Computed values

With RPBE, we obtain for Ta substituting for Cu at the Σ5 (310)[001] symmetric tilt grain boundary in θ-CuAl2 (1.1 solute atoms per nm²) (remark: not checked against measurements; may include another fault beside the boundary; a lower, rearranged form isn't counted) a segregation energy at the most favorable site relative to the corresponding bulk CuAl2 site, negative if segregating of -0.45 eV.